Calculated properties

a free-standing (-111) film of 5 cation layers cut from monoclinic (P21/c) ZrO2, with 2 H2O taken up on each face per 44 Å² cell
functional: r2SCAN+rVV10
remark: not checked against measurements
mean Bader charge of the cations in cation layer 1, counted inward from the surface and averaged over the two faces: 2.67 e
mean Bader charge of the cations in cation layer 2, counted inward from the surface and averaged over the two faces: 2.68 e
mean Bader charge of the cations in cation layer 3, counted inward from the surface and averaged over the two faces: 2.68 e

hydroxyl-covered α-Al₂O₃(0001) surface bearing 15.3 bridging OH groups nm⁻², reaction O-H* + WCl5 → O-WCl4* + HCl (first ligand exchange), 1.37 nm² surface cell
functional: r2SCAN+rVV10
remark: this method missed its lab check on barriers; the saddle covers only part of the step
activation barrier relative to the adsorbed state: 0.16 eV
transition state energy with respect to the isolated reactants: -1.35 eV
ΔE‡_overall, largest rise from any state to a subsequent one, desorption step included: 0.89 eV

the reaction CHCHCCH2O* + O* → CCHCCH2O* + OH* on Ru(10-11)
functional: optB88-vdW//rev-vdW-DF2
remark: not checked against measurements
reaction energy at infinite separation of the adsorbed species: 0.56 eV

amorphous In-Zn oxide (In:Zn = 5:1), In atom (neighbours O at 2.10, 2.13, 2.13, 2.18 and 2.19 Å; H at 2.12 Å; nearest metal Zn at 3.07 Å; 2.12 Å from the defect) at interstitial H (charge 0; as H on metal; nearest metals In at 2.0 Å, In at 2.1 Å, Zn at 3.1 Å, In at 3.2 Å and In at 3.5 Å)
functional: HSE06 on r2SCAN geometries
remark: a learned potential made the glass; the structure isn't a minimum in HSE06; this form is never the stable one in HSE06
spin-up minus spin-down s-electron count in the atomic PAW sphere: -0.010 electrons
p component of the local spin magnetization in the PAW sphere: 0.001 electrons
on-site d spin population (PAW sphere): 0.018 electrons

gas-phase oxidative-addition pathway from Pt(CH₃)₂ + SiH₄ to PtH(SiH₃)(CH₃)₂
functional: PBE0-D3(BJ)//ωB97X-D3(BJ)
remark: the same calculation in ωB97M-V missed its lab check on transition metals' reaction enthalpies; a species has a lower, rearranged form; the bond is only partly broken in the product
H(products) − H(reactants) at 298 K: -94.1 kJ mol⁻¹

Al(N(CH₃)₂)3* + ScBr₃* → Al(N(CH₃)₂)3Br* + ScBr₂* on the Al/Sc-terminated Al₃Sc(111) surface
functional: RPBE//rev-vdW-DF2
activation energy relative to the separately adsorbed reactants: 1.28 eV

non-crystalline In–Ga–Zn oxide with [In]:[Ga]:[Zn] = 1:2:1, O atom (bonded to 1 In and 2 Ga; 2.83 Å from the defect) at interstitial H (charge -1; as H on metal; nearest metals Zn at 1.6 Å, Ga at 1.8 Å, In at 3.1 Å, Ga at 3.2 Å and Ga at 3.2 Å)
functional: r²SCAN
remark: not checked against measurements; a learned potential made the glass; usually not the lowest form at this charge; without the cell's charged background, about 0.2 eV higher per unit of positive charge; with the core hole its sign may differ
initial-state contribution to the O 1s binding energy shift from the average over O atoms in the defect-free film: 0.20 eV
initial-state O 1s core-level binding energy shift relative to the same atom in the defect-free structure: 0.00 eV

bare TiN(100), reaction [C2H3O2]* + WCl5 → Cl* + [C2H3O2]WCl4* at a full inhibitor layer of acetic acid (bound by AcOH → C2H3O2* + ½ H2; 5.6 per nm²), 1.78 nm² cell, gas at 10 Pa
functional: transition-state theory on r2SCAN+rVV10
remark: not checked against measurements; an unconfirmed saddle; each molecule is taken to wait as the bound ion; the adsorbed precursor is ionized, so this holds only at about one per cell; with estimated vibrations
activation energy of the reaction from the adsorbed state, from the local Arrhenius slope at 400 °C: 0.74 eV
log10 of the prefactor of the reaction from the adsorbed state in s⁻¹ at 400 °C: 10.6
base-10 logarithm of the unimolecular rate constant from the adsorbed state in s⁻¹ at 400 °C: 5.1
log10(forward TOF / s⁻¹) at 400 °C, without the back reaction: 1.8

La-Ta co-doped m-HfO₂ (P21/c), 6.25 cat% La and 6.25 cat% Ta, Hf₂₈La₂Ta₂O₆₄ SQS supercell, one configuration, matched to the polar phase's (001) plane at +2% biaxial strain, own lowest-energy orientation
functional: r2SCAN+rVV10
mean q_B(La): 2.14 e
mean q_B(Hf): 2.72 e
mean q_B(Ta): 3.03 e
mean q_B(O): -1.35 e

stepped 4H-SiC(0001̄) surface with bilayer steps, H-terminated except at the reaction site, reaction BH3(g) → BH2* + H* (dissociative adsorption; BH2 goes to the C atom and H to the Si atom) at an atom of a step's edge and a top atom bonded to it (bare Si and bare C), 2.62 nm² surface cell
functional: HSE06-D3(BJ)//r2SCAN+rVV10
remark: not checked against measurements
adsorption energy before reaction (negative if bound): -2.18 eV
reaction energy ΔE, separated reactants → product: -3.44 eV

decomposition of chemisorbed or physisorbed AlFI₂ to surface-bound AlI₂ and F on Al/Co-terminated CoAl(110)
functional: r2SCAN+rVV10//rev-vdW-DF2
remark: this method puts whole depositions too far uphill; an adsorbate has partly split; a bond is so stretched that an adsorbate may be little more than its pieces; the slab's lower magnetic state isn't used
reaction energy at infinite separation of the adsorbed species: 1.07 eV

gas-phase electron-impact dissociative ionization Ga(PH₃) + e⁻ → PH₃⁺ + Ga + 2e⁻
functional: CCSD(T)//ωB97X-D3(BJ)
remark: not checked against measurements
thermodynamic energy threshold E_thr at 0 K: 9.97 eV

CaF2 (Fm-3m), interstitial As
functional: r²SCAN
remark: a lower state may be missing; the spin is unsure
number of unpaired electrons (q = +4): 1
number of unpaired electrons (q = +3): 0.0
number of unpaired electrons (q = +2): 1
number of unpaired electrons (q = +1): 0.0
number of unpaired electrons (q = 0): 1
number of unpaired electrons (q = -1): 0.0

non-crystalline In–Ga–Zn oxide with [In]:[Ga]:[Zn] = 3:1:2, Ga atom (neighbours O at 1.81, 1.87, 1.87 and 1.91 Å; nearest metal Zn at 2.99 Å), defect-free, melt-quenched sample 7
functional: r²SCAN
remark: not checked against measurements; a learned potential made the glass
initial-state contribution to the Ga 1s binding energy shift from the average over Ga atoms in the defect-free film: 0.31 eV

dissociative ionization of gas-phase TiCl₃(NH₃) by electron impact to give TiCl₂(NH₃)⁺ + Cl + 2e⁻
functional: B2GP-PLYP-D3(BJ)//ωB97X-D3(BJ)
remark: not checked against measurements
thermodynamic energy threshold E_thr at 0 K: 11.27 eV

H_i near the a-Al₂O₃/bixbyite In₂O₃(001) interface, amorphous Al₂O₃ layer, 4.9 Å away from interface 2, bonded to 1 oxygen when the charge is +1 and to 2 aluminum when it is -1
functional: HSE06
remark: one site in one model; a metastable level; this method missed its lab check; includes rebonding
vertical level above valence band of bixbyite In2O3 (charge -1 to 0): 0.57 eV
energy gained by relaxing the defect in charge state 0 from the geometry of charge state -1: 1.88 eV
mass-weighted structural difference between the equilibrium geometries in charge states 0 and -1: 4.2 amu^½ Å